First-principles data

When orthorhombic AsCaMgSbSr (Cmc2₁) is calculated with r²SCAN + SOC, the spin-orbit-induced spin splitting in the valence band is 74 meV, the valence-band spin-splitting strength αv is 0.92 eV Å and the conduction-band spin splitting is 0.00 meV. When cubic La₆O₁₂Sb₄Te₃ (Fd3̄m) is calculated with r²SCAN, the magnitude of CQ(Sb) is 425 MHz, the highest ν_NQR(Sb) is 127 MHz, the EFG tensor eigenvalue Vzz for O is 6.30 ×10²¹ V/m², the O quadrupolar asymmetry parameter ηQ is 0.19, the magnitude of CQ(O) is 3.90 MHz and the highest ν_NQR(O) is 1.16 MHz. When hexagonal Al₃Ge₂RhZr₃ (P6̄2m) is calculated with r²SCAN, the DOS at EF is 0.58 per eV per atom. When monoclinic C₁₄H₁₆MnN₂O₆ (P2₁/c) is calculated with r²SCAN+rVV10, the number of electrons in occupied 2p states per N atom is 3.2, the mean energy of the filled nitrogen 2p states measured from the valence band edge is -5.34 eV, the number of electrons in occupied 1s states per H atom is 0.6, the mean energy of the filled hydrogen 1s states measured from the valence band edge is -7.31 eV, the number of electrons in occupied 3d states per Mn atom is 5.2 and the mean energy of the filled manganese 3d states measured from the valence band edge is -1.85 eV.